Calculated properties

r2SCAN predicts that LiReN2 in P63/mmc, No. 194 has a bulk modulus of 202 GPa.
r2SCAN predicts that Pd2GaSn3 in I-42d, No. 122 has a bulk modulus of 91 GPa.